Simulation summary

MoOI on Mo(321)
functional: detailed balance with unit sticking on RPBE//rev-vdW-DF2
remark: the same calculation in rev-vdW-DF2 missed its lab check on binding energies
lg(k_des/s⁻¹) at T = 200 °C: -44.1
lg(k_des/s⁻¹) at T = 300 °C: -33.2
lg(k_des/s⁻¹) at T = 400 °C: -25.5

the reaction BHOC(CF3)(CHC(CF3)(O))* → hfac* + BH* on Rh(211), hfac: hexafluoroacetylacetonate
functional: harmonic transition-state theory on RPBE//rev-vdW-DF2
remark: further bonds break past the saddle
log10(k_f/s⁻¹) at 200 °C: 5.9
log10(k_f/s⁻¹) at 300 °C: 7.1
log10(k_f/s⁻¹) at 400 °C: 8.0
log10 of the site-normalized backward rate constant in s⁻¹ at unit coverages, 300 °C: 9.2

an isolated pair of neutral Li and W atoms, lowest electronic state found
functional: scalar-relativistic r2SCAN
energy of the second-lowest electron configuration found relative to the lowest at r = 0.125 Å: 0.26 eV
energy of the second-lowest electron configuration found relative to the lowest at r = 0.15 Å: 0.37 eV
energy of the second-lowest electron configuration found relative to the lowest at r = 0.2 Å: 0.56 eV
energy of the second-lowest electron configuration found relative to the lowest at r = 0.25 Å: 0.65 eV
energy of the second-lowest electron configuration found relative to the lowest at r = 0.3 Å: 0.61 eV
energy of the second-lowest electron configuration found relative to the lowest at r = 0.35 Å: 0.28 eV

polar orthorhombic (Pca21) HfO2 with Lu on 12.5% of the cation sites and compensating vacancies on 3.12% of the O sites, σ = 0, single SQS configuration, Hf28Lu4O62
functional: LDA
remark: not checked against measurements
Hill-averaged bulk modulus: 226 GPa
G_H: 95 GPa

isolated Y atom on defective free-standing ML 1T-SnS2 (one V_S, upper S sublayer), transition state for permeation through the layer
functional: r2SCAN+rVV10
z coordinate relative to the sheet's mid-plane: -2.77 Å
net Bader charge of Y: 1.94 e
Hirshfeld spin population of Y, N↑ − N↓: 0.03 μ_B
total magnetic moment: 1 μ_B
minimum Y–S distance: 2.53 Å
minimum Y–Sn distance: 3.13 Å

reaction Co(iPr-amd)* → Co(CH3CH(CH2)NC(CH3)NCH(CH3)CH3)* + H* on Co/Si-terminated CoSi(100), iPr-amd: N,N'-diisopropylacetamidinate
functional: harmonic transition-state theory on optB88-vdW//rev-vdW-DF2
remark: the same calculation in rev-vdW-DF2 missed its lab check on barriers
log10(k_f/s⁻¹) at 200 °C: 3.3
log10(k_f/s⁻¹) at 300 °C: 5.1
log10(k_f/s⁻¹) at 400 °C: 6.4
log10 of the site-normalized backward rate constant in s⁻¹ at unit coverages, 300 °C: 4.9

dissociation of adsorbed O2 into 2 O adatoms on the Si-terminated NbSi2(10-12) surface
functional: harmonic transition-state theory on RPBE//rev-vdW-DF2
remark: it probably has a faster way to split; no saddle, as the path falls straight to the products
log10(k_f/s⁻¹) at 200 °C: 12.2
log10(k_f/s⁻¹) at 300 °C: 12.3
log10(k_f/s⁻¹) at 400 °C: 12.3
reactive sticking coefficient at 300 °C (log10): 0.0

gas-phase elimination of the OAc⁻ anion from ZrCl3(OAc)⁻ to leave ZrCl3
functional: ωB97M-V//ωB97X-D3(BJ)
remark: not checked against measurements
dissociation energy D_0: 3.48 eV

the aqueous equilibrium [Ru(C3H4N2)(H2O)5]³⁺ + C3H4N2 ⇌ [Ru(C3H4N2)2(H2O)4]³⁺ + H2O, ligand, in any protonation state: imidazole
functional: ωB97M-V/SMD//B3LYP-D4 with no outer waters
remark: this method missed its lab check; the method's mean absolute error on like measurements is 8.1 log units
log K for binding at 25 °C: 11.2
standard Gibbs free energy of reaction at 25 °C: -64.0 kJ/mol

monoclinic (P21/c) Hf0.5Zr0.5O2 with Sc on 6.25% of the cation sites and compensating vacancies on 1.56% of the O sites, stress-free, one quasi-random Hf15Zr15Sc2O63 cell
functional: r2SCAN
remark: not checked against measurements
min(a_pc, b_pc, c_pc): 5.140 Å
intermediate-length cell edge in the pseudocubic setting: 5.192 Å
max(a_pc, b_pc, c_pc): 5.312 Å

aqueous Ge–Ge bond scission in the Ge model cluster Ge(GeH3)(OH)2–GeH3 by HCl, adduct-free direct pathway, 1 M etchant as a preformed complex, 3 added explicit waters
functional: PBE0-D3(BJ)/SMD//B3LYP-D4
remark: this method missed its lab check; the change with temperature is unreliable; ωB97M-V's barriers for Ge and SiGe are far above those from measured etch rates
decadic logarithm of the Eyring–Polanyi rate per bond in s⁻¹ at 80 °C with the pre-formed etchant complex at 1 mol dm⁻³: -6.8

bixbyite diindium trioxide, interstitial silicon, in the lowest-energy configuration along its migration path
functional: PBEsol
remark: not checked against measurements
minimum principal component of the elastic dipole tensor, charge state +4, Fermi level at the valence band maximum (positive for expansion): 24.1 eV
elastic dipole tensor, middle principal component, q = +4, E_F at VBM, positive if the defect expands the lattice: 26.7 eV
highest principal component of the elastic dipole tensor, P_max (charge state +4, Fermi level at the valence band maximum, positive for expansion of the host): 30.9 eV

Ga/Ta co-substituted Pca2₁ Hf0.5Zr0.5O2 (Ga on 6.25% of cation sites, Ta on 6.25% of cation sites), σ = 0, single SQS configuration, Hf14Zr14Ga2Ta2O64
functional: r2SCAN+rVV10
effective CN of Ta: 6.5
mean bond length around Ta: 2.037 Å
effective CN of O: 3.3
mean bond length around O: 2.118 Å

amorphous indium gallium oxide (In:Ga = 1:2 in atomic ratio) with interstitial hydrogen, 2-Ga environment, 4-site mean
functional: HSE06
remark: a learned potential made the glass; probably too shallow; leaves out levels buried in the valence band
occupied KS level of H measured from the conduction-band minimum, q = -1: -2.37 eV

BPSG (Si28B6P4O75 model, Si:B:P = 14:3:2), one Ar atom, at the bottleneck of one simulation cell, in a ring of 5 Si, 1 B, 1 P and 7 O atoms, centered 2.04 Å from the nearest atom of the unperturbed glass, shortest contact Ar–O 2.60 Å
functional: r2SCAN+rVV10
remark: the glass is a bond-switching model
hop length: 4.9 Å
maximum net host-atom displacement Δr_max for the jump: 0.5 Å
E_m of that single hop from its higher-energy site (coarser settings): 0.57 eV
diffusion barrier of that individual hop from its more stable site, with coarser settings: 1.16 eV

Si0.5Ge0.5(100)(2×1) with one H per dimer atom, etch step (*Ge)2(*SiH)GeH + H2O(g) → (*Ge)2(*SiH)Ge(OH) + H2(g) (H2O replacing H), 1.22 nm² slab cell
functional: HSE06-D3(BJ)//r2SCAN+rVV10
remark: r2SCAN+rVV10 missed its lab check on barriers; one random arrangement of the alloy
activation energy E_a, referenced to the adsorbed state: 1.80 eV
transition state energy with respect to the separated reactants: 1.57 eV
barrier for the reverse step, starting from the adsorbed products: 1.54 eV
effective barrier including desorption, defined as the largest rise from any state to a later state: 1.80 eV

HfO2:Gd (6.25 cat%) in the monoclinic P21/c phase with compensating V_O on 1.56% of sites, Hf30Gd2O63 SQS supercell, one configuration, matched to the polar phase's (001) plane at +1% biaxial strain, own lowest-energy orientation
functional: PBEsol
remark: not checked against measurements
direction-averaged clamped-strain static permittivity: 18.6
strain-clamped static relative permittivity normal to the film, longest cell axis out of plane and unique twofold axis in plane: 15.7
average high-frequency dielectric constant ε_∞: 4.90
minimum principal value of the static relative permittivity tensor at fixed strain: 15.4
intermediate principal static κ at fixed strain: 19.9
highest principal static relative permittivity at constant strain: 20.4

bare GaAs(110) surface, surface As atom (bonded to Ga, and to 2 O of the adsorbate; 1.4 Å above the adsorbate-free surface's top heavy atom) beside reacted O3 (split into O2 (on As and Ga) and O (on Ga)), adsorbed at an areal density of 0.74/nm²
functional: r2SCAN ΔSCF on r2SCAN+rVV10 geometries
remark: its lab check passed, but had no case like this; other products may be lower; less sure, as electrons probably drifted into a level that the hole pulls down
XPS chemical shift of As 3d5/2 from the substrate component: 1.90 eV
final-state component of the As 3d5/2 CLS (referenced to the substrate line): 0.28 eV

gas-phase dissociative electron attachment e⁻ + InH3(NCMe) → InH3⁻ + MeCN, NCMe: acetonitrile
functional: r2SCAN-D4//ωB97X-D3(BJ)
remark: not checked against measurements
thermodynamic threshold (T = 0 K): -0.10 eV

sigma-phase Ta2Al
functional: r2SCAN+rVV10//rev-vdW-DF2
remark: not checked against measurements
free energy of formation at 200 °C from harmonic phonons: -0.271 eV atom⁻¹
free energy of formation at 300 °C from harmonic phonons: -0.266 eV atom⁻¹
free energy of formation at 400 °C from harmonic phonons: -0.261 eV atom⁻¹

gas-phase reaction AgBr → Ag + Br
functional: r2SCAN-D4//PBE0-D3(BJ)
bond dissociation energy at 298 K (as an enthalpy): 276.6 kJ/mol

gaseous RuEt(CO)2⁺, singlet, cation of: dicarbonyl(ethyl)ruthenium
functional: ωB97X-D3(BJ)
zero point energy (ZPE): 2.255 eV

Al(CH3)Br2 on Al-terminated γ-TiAl(110)
functional: rev-vdW-DF2
remark: some starts fell apart, so it may be short-lived
change in zero-point energy upon adsorption: 0 eV
q_Bader(ads): -1.05 e
adsorption-induced work function shift Δφ for a surface area of 1.37 nm² per adsorbate: 0.44 eV
maximum harmonic vibrational wavenumber of the adsorbate: 3008 cm-1

anatase (titanium(IV) oxide), interstitial fluorine
functional: HSE06
remark: a lower state may be missing; this method missed its lab check
lowest stable net charge: -1 e